CCSD(T)//ωB97X-D3(BJ) predicts that the gas-phase dissociative ionization e⁻ + SiCl3(NH2) → SiCl2(NH2) + Cl⁺ + 2 e⁻ (remark: not checked against measurements) has a thermochemical threshold E_th(0 K) of 17.67 eV.

HSE06 on r2SCAN+rVV10 geometries predicts that zinc blende AlN with Lu on 33.3% of the cation sites (stress-free, one quasi-random Al32Lu16N48 cell) (remark: not checked against measurements) has a relative energy with respect to the wurtzite phase of 102.5 meV per formula unit.

r2SCAN + spin-orbit coupling predicts that B2 ScRu (space group Pm-3m) (r2SCAN structure) has a ballistic-limit conductance per cross-sectional area, current crossing the (001) plane of 1.03 ×10¹⁵ S/m², a ballistic-limit conductance per cross-sectional area, current crossing the (110) plane of 1.15 ×10¹⁵ S/m² and a ballistic-limit conductance per cross-sectional area, current crossing the (111) plane of 1.20 ×10¹⁵ S/m².

rev-vdW-DF2 gives cyclic CH2CHCHCHCHCH adsorbed on the Ir(211) surface a d_min(C–Ir), adsorbate C to surface Ir of 2.16 angstrom and a longest C-C bond length in the adsorbate of 1.53 angstrom.